Computed values

Within rev-vdW-DF2//r2SCAN+rVV10, 3-hexyne adsorbed on dried amorphous SiO2, with strained, exposed Si and 1.4 free OH per nm² (adsorbed without dissociation, 0.69/nm²) (remark: the same calculation in r2SCAN+rVV10 missed its lab check; one small patch, and a learned potential made the glass; the surface is metastable, as it has a lower form; at best metastable, as a reacted form is lower in r2SCAN+rVV10) is found to have an adsorption energy (negative if bound) of -0.79 eV.
Within GGA-PBEsol, anatase TiO2:Si (1 Si_Ti per 8 f.u.) ((101)-oriented film under -2% biaxial strain, space group Cm) (remark: not checked against measurements) is found to have a lowest zone-center optical phonon (24-atom cell, no LO-TO splitting) of 65 cm-1 and a highest zone-center optical phonon (24-atom cell, no LO-TO splitting) of 852 cm-1.
the reaction CO2* → CO* + O* on Rh(111) precovered with 6.0 CO per nm² (1.01 nm² cell) was studied in RPBE//rev-vdW-DF2 (remark: not checked against measurements), where its reaction energy (each species adsorbed separately) equals 0.15 eV.
Within HISS, near-interface oxygen vacancy in a-HfO2/a-In2O3 (2.4 Å deep in a-In2O3, measured from interface 1) (remark: one site in one model; shallow levels aren't counted; a lower structure may be missing) is found to have a stable charge across the gap of amorphous In2O3 of 2 e.